Formula & Space group & Case & Theory & Remark & Isotropic ³¹P hyperfine coupling a [MHz] & Axial ³¹P hyperfine coupling b (A∥ = a + 2b) [MHz] \\
\hline
zinc-blende gallium phosphide & F$\bar{4}$3m & gallium–phosphorus divacancy (VGa–VP), charge +1, spin 1/2, about Cs symmetry, nucleus: P with 3 Ga at 2.35 Å, with the most spin & hybrid DFT (HSE06) & the isotropic part lacks core polarization & 462 & 202 \\